Computed values

compound	space group	functional	elastic stiffness coefficient c33 [GPa]	elastic stiffness coefficient c44 [GPa]	isotropic Poisson ratio (VRH)	longitudinal acoustic velocity (polycrystalline average) [km s⁻¹]	transverse wave speed c_T in a polycrystalline solid [km s⁻¹]	elastic-constant Debye temperature T_D [K]
Cs2CeI6	P-3m1	PBEsol	17.56	1.77	0.336	1.811	0.901	84.93